## CoMo3Rh2 in P-6m2, hexagonal, P = 8 GPa
HSE06 results
remark: doubtful: the run may have ended in a false, metastable or unconverged electronic or spin state
lowest optical phonon at the zone centre (negative if imaginary): -453.1 cm⁻¹

## ordered Sc0.5Al0.5N in P3m1, trigonal
PBEsol results
remark: doubtful
electron effective mass: 0.80 electron masses

## IrPt3Rh4 in R-3m
HSE06 results
density of states within about 0.4 eV of the Fermi level: 1.107 states/eV per atom
highest zone-centre vibration of the computed cell: 239.5 cm⁻¹
energy of mixing from IrRh and PtRh in the R-3m structure: 24.18 meV/atom

## Mn2P in P4/nmm, tetragonal
MS-B86bl results
remark: not the ground state
density of states within about 0.2 eV of the Fermi level: 0.378 states/eV per atom
spin polarisation near the Fermi level: -30.00 %
largest spin moment on one atom: 3.110 μB
experiment: Mn2P (hexagonal, P-62m): ordered moment = 0.02 μB (for Mn, 4.2 K, Mn I site)